formula; symmetry; system; functional; remark; enthalpy with the R-3m phase taken as zero [meV/atom]
1T-TiSe2; P-3m1; at 4 GPa, started as octahedral (1T); LDA; doubtful: it includes the strain energy of another functional's geometry; -82.88